First-principles data

LiNbO3-type lithium tantalate, Pt at an interstitial site (Pt(i)) by HSE06 hybrid DFT → minimum Pt–O interatomic distance in charge state 0 1.96 Å, minimum Pt–O interatomic distance in charge state -1 1.94 Å, minimum Pt–O interatomic distance in charge state -2 2.19 Å